First-principles data

* GaNi2Sc3 [P4/mmm, no. 123], point defect Co_Ni, 1 out of 8: r²SCAN+rVV10 DOS within ~0.4 eV of EF 0.616 states/eV per atom
* Ga5RhZr3(10-10) surface [P-62m, no. 189], film thickness 11.4 Å: hybrid DFT (HSE06) DOS within ~0.2 eV of EF 0.208 states/eV per atom
* Sc6Ge2PS3 [C2/m]: DFT (r2SCAN) DOS within ~0.4 eV of EF 0.231 states/eV per atom
* Cd7Se6Te [R3m, no. 160]: HSE03 calculated width of the largest electronic gap close to EF 0.654 eV, calculated E_LUMO − E_HOMO 0.654 eV